SiH(NMe2)3 adsorbed on α-cristobalite SiO2(101) with 4.9 F per nm², coverage 0.61 per nm², intact / r²SCAN+rVV10 (remark: not checked against measurements) / adsorption energy (negative if bound): -0.62 eV